First-principles data

Al2CO (R-3m) | r²SCAN | binding energy E_b of the Frohlich hole polaron: 163 meV | electron polaron binding energy (Fröhlich model): 75 meV
double perovskite La2ZnPtO6 | r²SCAN | binding energy E_b of the Frohlich hole polaron: 152 meV | electron polaron binding energy (Fröhlich model): 118 meV
zinc-blende GaSb (F-43m) | r²SCAN | binding energy E_b of the Frohlich hole polaron: 1 meV | electron polaron binding energy (Fröhlich model): 0.5 meV
tetragonal copper cadmium gallium selenide (CuCd2GaSe4) (I-42m, #121) | r²SCAN | binding energy E_b of the Frohlich hole polaron: 21 meV | electron polaron binding energy (Fröhlich model): 6 meV
rhombohedral BaTiO3 (R3m) | r²SCAN | binding energy E_b of the Frohlich hole polaron: 258 meV | electron polaron binding energy (Fröhlich model): 221 meV
orthorhombic Ba3TeSe2 (Immm, #71) | r²SCAN | binding energy E_b of the Frohlich hole polaron: 48 meV | electron polaron binding energy (Fröhlich model): 41 meV
Mg2Si (Fm-3m) | r²SCAN | binding energy E_b of the Frohlich hole polaron: 15 meV | electron polaron binding energy (Fröhlich model): 11 meV
Al2SiO5 (Pnnm) | r²SCAN | binding energy E_b of the Frohlich hole polaron: 531 meV | electron polaron binding energy (Fröhlich model): 183 meV